{"compound": "CdZrBr6", "space_group": "P-31c", "method": "r²SCAN+rVV10", "shear modulus [GPa]": 8, "Young's modulus [GPa]": 21}
{"compound": "orthorhombic Y₄CaO₆", "space_group": "Cmcm", "method": "r²SCAN", "shear modulus [GPa]": 51, "Young's modulus [GPa]": 137}
{"compound": "tetragonal Cd₂OS", "space_group": "I-42d", "method": "r²SCAN+rVV10", "density [g/cm³]": 5.66, "energy above competing phases [meV/atom]": 87, "cohesive energy [eV/atom]": 3.11}
{"compound": "VBe16Ge15As32", "space_group": "P-4", "method": "r²SCANh", "density [g/cm³]": 4.83, "energy above competing phases [meV/atom]": 24}
{"compound": "orthorhombic Hf₄₄ScB₉₀", "space_group": "Cmmm", "method": "r²SCAN", "energy of formation [eV/atom]": -1.07}
{"compound": "monoclinic Cu₂SiS₃", "space_group": "Cc", "method": "B3LYP", "volume [Å³/atom]": 18.8}
{"compound": "monoclinic Fe₁₅ReP₆₄", "space_group": "C2", "method": "r²SCAN", "density [g/cm³]": 4.39, "energy above competing phases [meV/atom]": 43, "cohesive energy [eV/atom]": 3.99}
{"compound": "triclinic Cd₄Ag₇NaSi₄S₁₆", "space_group": "P1", "method": "r²SCANh", "net moment [μB/atom]": 0.00}
{"compound": "cubic MoSBr", "space_group": "F-43m", "system": "(210) face", "method": "r²SCAN", "surface energy [J/m2]": 0.52}
{"compound": "Rb4MgF6", "space_group": "R-3c", "method": "r²SCAN+rVV10", "volume [Å³/atom]": 18.3}
{"compound": "monoclinic AuSbTe", "space_group": "C2/m", "method": "r²SCAN+rVV10", "shear modulus [GPa]": 10, "Young's modulus [GPa]": 27}
{"compound": "Ni7Si", "space_group": "Fm-3m", "method": "GGA-PBEsol", "bulk modulus [GPa]": 236}
{"compound": "cubic IrTm", "space_group": "Pm-3m", "method": "r²SCAN", "density [g/cm³]": 15.91, "energy above competing phases [meV/atom]": -48, "states at Fermi level [per eV per atom]": 0.34}
{"compound": "orthorhombic IrErP", "space_group": "Pnma", "method": "GGA-PBEsol", "shear modulus [GPa]": 101, "Young's modulus [GPa]": 255}
{"compound": "orthorhombic Pd₄Ca₃Ge₄", "space_group": "Immm", "method": "r²SCAN", "bulk modulus [GPa]": 95}
{"compound": "monoclinic CuRbTe₃", "space_group": "P2₁/c", "method": "r²SCAN", "bulk modulus [GPa]": 16}